First-principles data

Calculations on the first intermediate in the aqueous cleavage of the Si-O bond of Si(OH)2F-OSiH3 (a cluster model of SiO2) by acid hydrolysis with H3O⁺ (3 further explicit waters, etchant at 1 mol/L, associative path; at this point: adduct) with ωB97M-V/SMD//B3LYP-D4 yield a Si-O Wiberg bond order (bond to the leaving group) of 0.69, an intrinsic atomic orbital charge on the central Si of 1.94 e and an intrinsic atomic orbital charge on the leaving O of -1.02 e. With r2SCAN, we obtain for Ru at an Ta site in a-Ta<sub>50</sub>N<sub>32</sub>O<sub>18</sub> (mean over sites) (remark: not checked against measurements; a learned potential made the glass; the electronic state varies in some hops; some hops differ from the host atom's; sites were chosen for an easy hop of the host's atom) an activation energy of the vacancy hop relative to Ta's own (barrier difference less binding) of 0.63 eV. With transition-state theory on r2SCAN+rVV10, we obtain for a single Mo adatom on Ta(110) with Ag in a quarter of its top layer (remark: not checked against measurements; the added element's arrangement is assumed; the prefactor is assumed, and may be tenfold off) a rate per path of exchange with a surface atom (25 °C) of 15 s⁻¹, a rate per path of exchange with a surface atom (100 °C) of 3200 s⁻¹, a rate per path of exchange with a surface atom (250 °C) of 1.5e+06 s⁻¹ and a rate per path of exchange with a surface atom (400 °C) of 4.6e+07 s⁻¹. With r2SCAN+rVV10 on rescaled PBEsol geometries, we obtain for atomic hydrogen adsorbed on the (111) surface of cubic platinum (space group Fm-3m, no. 225) (unreconstructed, with the B step (close-packed, with a triangular microfacet), on the vicinal (332) surface with terraces 12.8 Å wide, one H per 8.3 Å of step, with H at the step, in an fcc hollow, bonded to 2 Pt of the step's edge and 1 Pt of the terrace) (remark: not checked against measurements) an energy relative to its best terrace site of 0.06 eV. Calculations on Ta on Si's site in zinc-blende SiGe (space group F-43m) (an ordered alloy, net spin 1 μB at charge 0 and 2 μB at charge -1) with DD-r2SCAN (remark: such values missed their lab check) yield a relaxation energy (charge 0, from the geometry of charge -1) of 0.03 eV, a Huang Rhys factor (charge 0, from the geometry of charge -1) of 1.5, an effective phonon energy (charge 0, along the 0/-1 configuration coordinate) of 20 meV, a relaxation energy (charge -1, from the geometry of charge 0) of 0.03 eV, a Huang Rhys factor (charge -1, from the geometry of charge 0) of 1.5 and an effective phonon energy (charge -1, along the 0/-1 configuration coordinate) of 20 meV. With PBEsol, we obtain for amorphous Ir<sub>65</sub>Si<sub>35</sub> (a-Ir<sub>65</sub>Si<sub>35</sub>) (melt-quenched) (remark: not fully relaxed; a learned potential made the glass) a density of 15.9 g/cm³. With TASK, we obtain for an O vacancy with added 2 H near the interface of amorphous HfO2 on amorphous In3GaZn2O8 (0.5 Å into the amorphous In3GaZn2O8 from interface 2) (remark: one site in one model; the glass itself may hold the carrier; the passivant doesn't stay bonded at the defect; the defect moves or rebonds away from this site; its depth differs with its charge; the same calculation in HSE06 missed its lab check) a transition level above valence band of amorphous In3GaZn2O8 (+4/+2) of 1.52 eV. Calculations on aq. ClO⁻ oxidation of Si(SiH<sub>3</sub>)F<sub>2</sub>-SiH<sub>3</sub> (Si-Si bond, Si cluster model) (3 further explicit waters, etchant at 1 mol/L, multistep oxidation) with ωB97M-V/SMD//B3LYP-D4 (remark: this method missed its lab check; the change with temperature is unreliable; rough, as its top isn't a saddle) yield a Gibbs energy barrier at 80 °C (largest rise from the reactants or any minimum reached first, even off the path) of 46.7 kJ/mol and a log10 of the Eyring rate per bond in s⁻¹ (80 °C, 1 mol/L of etchant) of 6.0.